{"compound": "Co₄LiZnGe₂", "space_group": "No. 123", "method": "DFT-PBEsol", "calculated bandgap energy [eV]": 0.0}
{"compound": "Hf2NbCN2", "space_group": "I4mm", "system": "(110) surface, 11.2 Å film", "method": "DFT (r2SCAN)", "calculated bandgap energy [eV]": 0.0}
{"compound": "Mn₂ZnC", "space_group": "No. 194", "method": "MACE-MPA-0 (machine-learned potential)", "cell volume per atom [Å3/atom]": 11}
{"compound": "ScGaAl₄N₆", "space_group": "No. 156", "system": "neutral Al vacancy defect (site 4 of 4), supercell size: 36 atoms", "method": "DFT (LDA)", "calculated largest Eg near the Fermi energy [eV]": 2.021, "calculated gap between the highest occupied and lowest unoccupied levels [eV]": 0.048}